Calculated properties

## FePd8Cu2 (space group C2/m)
PBEsol results
minimum distance from Fe to its nearest neighbors: 2.659 Å
largest Fe–ligand distance in the first coordination shell: 2.708 Å